First-principles data

C8H16N6O6S2 (P-1) was studied in r²SCAN+rVV10 shifted to the HSE06 gap, where its absorption threshold for vertical transitions at α = 1 μm⁻¹ equals 5.35 eV, its calculated energy difference ΔE (absorption onset minus band gap) equals 0.02 eV, its absorption threshold for vertical transitions at α = 10 μm⁻¹ equals 5.35 eV, its direct optical absorption coefficient α at λ = 589 nm equals 0.00 per μm and its ideal solar cell efficiency for a 0.5 μm thick absorber with direct absorption only equals 0.0 %.

Ba<sub>2</sub>MgTe<sub>3</sub> (Pnma) was studied in r²SCAN+rVV10 shifted to the HSE06 gap, where its calculated energy difference ΔE (absorption onset minus band gap) equals 0.47 eV, its absorption threshold for vertical transitions at α = 10 μm⁻¹ equals 3.37 eV, its direct optical absorption coefficient α at λ = 589 nm equals 0.00 per μm and its ideal solar cell efficiency for a 0.5 μm thick absorber with direct absorption only equals 7.7 %.